BiPtSe (P213), neutral Se vacancy, Se-rich by r²SCAN → formation energy 1.53 eV
Ba3CaRu2O9 (P-3m1), neutral O vacancy, site 6i at 0.18 0.82 0.69, O-rich by r²SCAN → formation energy 3.80 eV